{"compound": "PuTl2F6", "space_group": "Immm", "method": "r²SCAN+U", "absolute value of the spin moment μS at the Pu site (SOC included) [μ_B]": 3.40, "total spin magnetic moment with spin-orbit coupling [μB per formula unit]": 3.86}